{"compound": "CN3V6", "space_group": "R3", "method": "DFT (r2SCAN)", "CIELAB lightness L*": 80, "CIELAB a*": 2, "b* value": 1, "chroma C*": 2}
{"compound": "NaCu2UBr8", "space_group": "P-1", "method": "r2SCAN+U", "calculated direct gap Eg^dir [eV]": 0.31, "calculated band gap in the presence of spin-orbit coupling [eV]": 0.23}
{"compound": "silver technetium fluoride Ag6TcF12", "space_group": "R-3", "method": "DFT (r2SCAN)", "ρλ product along the least favorable axis [×10⁻¹⁶ Ω m²]": 105, "transport spin polarization Pt [%]": 100}
{"compound": "Ag2GeS3", "space_group": "Imm2", "method": "DFT (r2SCAN)", "hole effective mass along a [mₑ]": 0.44, "c-axis hole mass mh,c [mₑ]": 2.4, "b-axis hole effective mass [mₑ]": 3.4}
{"compound": "Ti3Mn8Al", "space_group": "P3m1", "method": "DFT (r2SCAN)", "volume [Å3/atom]": 14.0}
{"compound": "Sc3AsS", "space_group": "Pnma", "method": "DFT (r2SCAN)", "3d-projected local density of states at the Fermi level per eV per scandium atom": 0.90, "4s-projected local density of states at the Fermi level per eV per arsenic atom": 0.004, "4p-projected local density of states at the Fermi level per eV per arsenic atom": 0.052, "3p-projected local density of states at the Fermi level per eV per sulfur atom": 0.053}
{"compound": "plutonium technetium fluoride PuTcF7", "space_group": "P21", "method": "r2SCAN shifted to the HSE06 gap", "RI (long-wavelength limit)": 1.74, "high-frequency dielectric constant ε∞": 3.03, "refractive index at a wavelength of 589 nm": 2.01, "Δn(λ → ∞)": 0.068, "birefringence value (Δn) at λ = 589 nm": 0.235, "absorption threshold for vertical transitions at α = 1 μm⁻¹ [eV]": 2.24}
{"compound": "Hf3N2O3", "space_group": "Cmc21", "method": "DFT (r2SCAN)", "c-axis hole mass mh,c [mₑ]": 1.2, "b-axis hole effective mass [mₑ]": 4.1, "hole effective mass along a [mₑ]": 12}
{"compound": "Ba3CaGa3", "space_group": "P63/mmc", "method": "DFT (r2SCAN)", "small-sphere absorption in water over the 400–700 nm range [μm²/μm³]": 16, "small-sphere absorption in water over the 700–1350 nm range [μm²/μm³]": 4.8}
{"compound": "Zr-Ir compound ZrIr5", "space_group": "Cmmm", "method": "DFT (r2SCAN)", "small-sphere absorption in water over the 400–700 nm range [μm²/μm³]": 9.7, "small-sphere absorption in water over the 700–1350 nm range [μm²/μm³]": 3.2}
{"compound": "Sc7As2Te2", "space_group": "Imm2", "method": "DFT (r2SCAN)", "mean net atomic charge of Sc from Bader analysis [e]": 1.12, "mean net atomic charge of As from Bader analysis [e]": -2.23, "mean net atomic charge of Te from Bader analysis [e]": -1.70}
{"compound": "AsNdORu", "space_group": "P4/nmm", "method": "DFT (r2SCAN)", "plasma frequency [eV]": 2.67, "vF,rms [×10⁵ m/s]": 4.59, "figure of merit ρ0λ [×10⁻¹⁶ Ω m²]": 33.4, "minimum plasma frequency [eV]": 0.35, "highest plasma frequency ωp in any direction [eV]": 3.26, "electrical resistivity times electron mean free path (ρ·λ) for transport along the best axis [×10⁻¹⁶ Ω m²]": 22.4}